Simulation summary

[derived from HSE06, and from the study of self-trapping (r2SCAN, with the carrier's self-interaction removed), with any spin-orbit correction] NaSnOF3 (space group P21/c): theoretical band gap, with any spin-orbit shift, less the depth of the self-trapped hole's level = 1.73 eV
[derived from HSE06, and from the study of self-trapping (r2SCAN, with the carrier's self-interaction removed), with any spin-orbit correction] BaSr2(O2)3 (space group C2/m): theoretical band gap, with any spin-orbit shift, less the depth of the self-trapped hole's level = 1.72 eV